We ran HSE06 ΔSCF on r2SCAN geometries on an In atom (with a share of the trapped electrons; neighbours O at 2.11, 2.24, 2.26 and 2.44 Å; nearest metal Zn at 2.74 Å; 1.89 Å from the defect) at an O vacancy (charge 0; the missing O was bonded to 1 In and 3 Zn; nearest metals Zn at 1.7 Å, In at 1.9 Å, Zn at 2.1 Å, Zn at 2.4 Å and Zn at 3.2 Å) in In-Zn-O in the amorphous phase (In:Zn at. ratio 1:3) (remark: not checked against measurements; a learned potential made the glass; it may ionize in a larger cell) and found that its In 3d binding energy relative to the average for indium in the defect-free film is -0.60 eV.
When a metal with a share of the trapped electrons at an O vacancy (charge 0) in a-InGaZnO (In:Ga:Zn = 5:1:3) is calculated with LAK ΔSCF on r2SCAN geometries (remark: not checked against measurements; a learned potential made the glass; some sites may ionize in a larger cell; some sites aren't minima in HSE06), the mean In 3d core-level binding-energy shift over the 6 sites bonded to 5 O (relative to the In mean in the defect-free film) is -0.41 eV.
We ran PBEsol ΔSCF on HSE06 geometries on an In atom (bonded to 5 O at 2.10 to 2.25 Å; 0.7 Å into the amorphous In3GaZn2O8 from the interface) in a stack of non-crystalline Al2O3 layer over a non-crystalline In3GaZn2O8 underlayer (remark: atoms' shifts narrowly missed their lab check; one small model of the interface) and found that its In 3d CLS vs. mean BE inside a-In3GaZn2O8 is 0.59 eV, its initial-state (IS) term of the In 3d core-level shift (CLS) with the mean line inside the amorphous In3GaZn2O8 taken as zero is 0.48 eV and its total minus initial-state In 3d core-level shift (both relative to the mean line inside the amorphous In3GaZn2O8) is 0.11 eV.
We ran LAK ΔSCF on r2SCAN geometries on an In atom (with a share of the trapped electrons; neighbours O at 2.18, 2.19, 2.20 and 2.23 Å; nearest metal In at 2.86 Å; 1.82 Å from the defect) at an O vacancy (charge 0; the missing O was bonded to 3 In; nearest metals In at 1.8 Å, In at 1.8 Å, In at 2.5 Å, In at 3.4 Å and In at 3.7 Å) in amorphous-phase In2O3 (remark: not checked against measurements; a learned potential made the glass) and found that its In 3d binding energy relative to the average for indium in the defect-free film is 0.21 eV.
When an In atom (bonded to 4 As at 2.58 to 2.84 Å; 2.3 Å into the In0.5Ga0.5As from the interface) in a stack of Al2O3/In0.5Ga0.5As(001) stack (As-terminated substrate) is calculated with r2SCAN ΔSCF on HSE06 geometries (remark: atoms' shifts narrowly missed their lab check; one small model of the interface; the alloy is an ordered stand-in), the core-level shift (CLS) of In 3d from its mean binding energy at interior sites of the In0.5Ga0.5As is 0.13 eV.
When an In atom (neighbours O at 2.12, 2.18, 2.24, 2.26 and 2.30 Å; H at 1.85 Å; nearest metal In at 3.09 Å; 1.85 Å from the defect) at an O vacancy holding one H (charge +1; as H on metal; the missing O was bonded to 3 In; nearest metals In at 2.1 Å, In at 2.3 Å, In at 2.6 Å, In at 2.9 Å and In at 3.3 Å) in a-InGaZnO (In:Ga:Zn = 5:1:6) is calculated with LAK ΔSCF on r2SCAN geometries (remark: not checked against measurements; a learned potential made the glass; without the cell's charged background, about 0.2 eV higher per unit of positive charge), the In 3d binding energy relative to the average for indium in the defect-free film is 0.15 eV.
When the metal atom (of those within 4 Å) whose 1s level changes most at an O vacancy (charge +2) in In-Ga-O in the amorphous phase (In:Ga at. ratio 1:1) is calculated with HSE06 ΔSCF on r2SCAN geometries (remark: not checked against measurements; a learned potential made the glass; without the cell's charged background, about 0.2 eV higher per unit of positive charge; some sites include a lasting rearrangement of the glass), the mean In 3d core-level binding-energy shift over the 4 sites bonded to 5 O (relative to the In mean in the defect-free film) is 0.35 eV and the mean In 3d core-level binding-energy shift over the 4 sites bonded to 6 O (relative to the In mean in the defect-free film) is -0.19 eV.
When an In atom (neighbours O at 2.08, 2.15, 2.20, 2.24 and 2.26 Å; H at 1.84 Å; nearest metal Zn at 2.94 Å; 1.84 Å from the defect) at interstitial H (charge -1; as H on metal; nearest metals In at 1.8 Å, Zn at 1.9 Å, Zn at 1.9 Å, Zn at 2.3 Å and Ga at 3.2 Å) in a-InGaZnO (In:Ga:Zn = 2:1:1) is calculated with r2SCAN ΔSCF (remark: not checked against measurements; a learned potential made the glass; usually not the lowest form at this charge; without the cell's charged background, about 0.2 eV higher per unit of positive charge), the In 3d binding energy relative to the average for indium in the defect-free film is -0.34 eV.
We ran r2SCAN ΔSCF on an In atom (neighbours O at 2.09, 2.14, 2.20 and 2.24 Å; H at 1.82 Å; nearest metal Ga at 3.17 Å; 1.82 Å from the defect) at an O vacancy holding two H (charge +2; as one H on metal and a hydroxyl; the missing O was bonded to 3 In; nearest metals In at 1.8 Å, In at 2.5 Å, In at 2.7 Å, Zn at 3.3 Å and In at 3.5 Å) in a-InGaZnO (In:Ga:Zn = 3:1:1) (remark: not checked against measurements; a learned potential made the glass; without the cell's charged background, about 0.2 eV higher per unit of positive charge) and found that its In 3d binding energy relative to the average for indium in the defect-free film is 0.18 eV.
When an In atom (bonded to 5 O at 2.16 to 2.38 Å and 1 N at 2.21 Å; bonded to the added N; 1.0 Å into the amorphous InGaZnO4 from the interface) at an O vacancy with added NH (charge 0; 1.2 Å into the amorphous InGaZnO4 from the interface) in a stack of amorphous Al2O3 on amorphous InGaZnO4 is calculated with HSE06 ΔSCF (remark: atoms' shifts narrowly missed their lab check; one small model of the interface), the In 3d core-level shift with respect to the mean binding energy in the interior of a-InGaZnO4 without the defect is -0.27 eV.
We ran r2SCAN ΔSCF on an In atom (neighbours O at 2.08, 2.14, 2.26 and 2.26 Å; H at 1.76 Å; nearest metal In at 3.26 Å; 1.76 Å from the defect) at interstitial H (charge -1; as H on metal; nearest metals In at 1.8 Å, In at 2.1 Å, Ga at 2.9 Å, In at 3.6 Å and In at 3.7 Å) in a-InGaZnO (In:Ga:Zn = 10:1:1) (remark: not checked against measurements; a learned potential made the glass; usually not the lowest form at this charge; without the cell's charged background, about 0.2 eV higher per unit of positive charge) and found that its In 3d binding energy relative to the average for indium in the defect-free film is 0.18 eV.
We ran LAK ΔSCF on r2SCAN geometries on an In atom (with a share of the trapped electrons; neighbours O at 2.13, 2.20, 2.21 and 2.40 Å; nearest metal Ga at 2.66 Å; 1.93 Å from the defect) at an O vacancy (charge 0; the missing O was bonded to 1 In and 2 Ga; nearest metals Ga at 1.4 Å, In at 1.9 Å, Ga at 2.0 Å, In at 3.5 Å and In at 3.6 Å) in a-InGaZnO (In:Ga:Zn = 4:1:1) (remark: not checked against measurements; a learned potential made the glass) and found that its In 3d binding energy relative to the average for indium in the defect-free film is -0.42 eV.
We ran HSE06 ΔSCF on r2SCAN geometries on the metal atom (of those within 4 Å) whose 1s level changes most at interstitial H (charge +1) in In-Zn-O in the amorphous phase (In:Zn at. ratio 2:1) (remark: not checked against measurements; a learned potential made the glass; without the cell's charged background, about 0.2 eV higher per unit of positive charge; some sites include a lasting rearrangement of the glass) and found that its In 3d BE shift vs. the defect-free film's In mean (average of 4 In sites) is 0.00 eV, its minimum In 3d core-level shift (CLS) across 4 In sites, referenced to the mean In binding energy in the defect-free film is -0.24 eV, its maximum ΔEB(In 3d) over 4 In-occupied sites, referenced to the mean for In in the defect-free film is 0.22 eV, its Zn 2p BE shift vs. the defect-free film's Zn mean (average of 4 Zn sites) is 0.22 eV, its minimum Zn 2p core-level shift (CLS) across 4 Zn sites, referenced to the mean Zn binding energy in the defect-free film is -0.05 eV and its maximum ΔEB(Zn 2p) over 4 Zn-occupied sites, referenced to the mean for Zn in the defect-free film is 0.47 eV.
When an In atom (with a share of the trapped electrons; neighbours O at 2.16, 2.17, 2.19 and 2.23 Å; nearest metal In at 2.81 Å; 1.52 Å from the defect) at an O vacancy (charge 0; the missing O was bonded to 3 In and 1 Zn; nearest metals In at 1.5 Å, In at 2.0 Å, In at 2.4 Å, Zn at 2.5 Å and Zn at 3.1 Å) in amorphous-phase InGaZnO4 is calculated with HSE06 ΔSCF on r2SCAN geometries (remark: not checked against measurements; a learned potential made the glass), the In 3d binding energy relative to the average for indium in the defect-free film is -0.07 eV.
We ran PBEsol ΔSCF on HSE06 geometries on an In atom (bonded to 7 O at 2.16 to 2.44 Å; 2.4 Å into the amorphous InGa3Zn2O8 from the interface) in a stack of amorphous HfO2 on amorphous InGa3Zn2O8 (remark: atoms' shifts narrowly missed their lab check; one small model of the interface) and found that its In 3d CLS vs. mean BE inside a-InGa3Zn2O8 is 0.13 eV, its initial-state (IS) term of the In 3d core-level shift (CLS) with the mean line inside the amorphous InGa3Zn2O8 taken as zero is 0.17 eV and its total minus initial-state In 3d core-level shift (both relative to the mean line inside the amorphous InGa3Zn2O8) is -0.04 eV.
We ran HSE06 ΔSCF on an In atom (bonded to 4 O at 1.96 to 2.17 Å; 6.1 Å from the defect's centre; 0.3 Å into the amorphous SiO2 from the interface) at an O vacancy with added N (charge +4; spin moment 1 μB; 0.4 Å into the amorphous SiO2 from the interface) in a stack of amorphous SiO2 on amorphous InGaZnO4 (remark: atoms' shifts narrowly missed their lab check; one small model of the interface; the mean of any spin-split line; includes a wider rearrangement of the stack; atoms move off their sites; the passivant doesn't stay bonded at the defect; includes this model's interface dipole) and found that its In 3d core-level shift with respect to the mean binding energy in the interior of a-InGaZnO4 without the defect is 1.75 eV.